r²SCAN+SOC run on tetragonal barium palladium rhodium germanide (BaPdRhGe2) (space group I-4m2, No. 119), gold-for-palladium substitution, substitution level 1/5 finished: DOS within ~0.4 eV of EF = 0.604 states/eV per atom
SG4 run on W7Mo (space group Im-3m) finished: DOS within ~0.4 eV of EF = 0.486 states/eV per atom
DFT-LDA run on monoclinic ordered Sn0.5Ge6.5C (space group Cm, No. 8), arsenic-for-germanium substitution (site 1 of 13), substitution level 1/39 finished: DOS within ~0.4 eV of EF = 0.195 states/eV per atom
MS1 run on rhombohedral TiPd4Al3 intermetallic (space group R-3m, No. 166) finished: DOS within ~0.4 eV of EF = 0.459 states/eV per atom
AM05 run on orthorhombic hafnium zirconium iridium nitride (Hf2ZrIrN) (space group Cmcm, No. 63) finished: DOS within ~0.4 eV of EF = 0.536 states/eV per atom
optB88-vdW run on trigonal tantalum nitride (Ta2N) (space group P-31m, No. 162), bismuth-for-tantalum substitution, substitution level 1/18 finished: DOS within ~0.4 eV of EF = 0.409 states/eV per atom
GGA-PBEsol run on rhombohedral WPd4 intermetallic (space group R-3m, No. 166), neutral interstitial hydrogen atom, 35-atom supercell finished: DOS within ~0.4 eV of EF = 1.050 states/eV per atom
GGA-PBEsol run on tetragonal iridium oxide (IrO2) (space group P4_2/mnm, No. 136), platinum-for-iridium substitution, substitution level 1/8 finished: DOS within ~0.4 eV of EF = 0.461 states/eV per atom
r²SCAN+SOC run on D022 VAl3 (space group I4/mmm), Re substituting for V, 1 in 9 finished: DOS within ~0.4 eV of EF = 0.288 states/eV per atom
r²SCAN run on cubic iron silicide (Fe11Si5) (space group Pm-3m, No. 221) finished: DOS within ~0.4 eV of EF = 0.720 states/eV per atom, spin polarization near the Fermi level = -10.93 %, maximum local spin moment = 2.828 μ_B
r²SCAN run on orthorhombic lanthanum aluminum silicide (La2AlSi) (space group Pmc2_1, No. 26), neutral lanthanum vacancy (15-fold site), 32-atom supercell finished: DOS within ~0.4 eV of EF = 0.815 states/eV per atom
GGA-PBEsol run on monoclinic ordered Sn0.25Ge0.3125Si0.4375 (space group Cm, No. 8), lead-for-silicon substitution (site 1 of 7), substitution level 1/14 finished: DOS within ~0.4 eV of EF = 0.113 states/eV per atom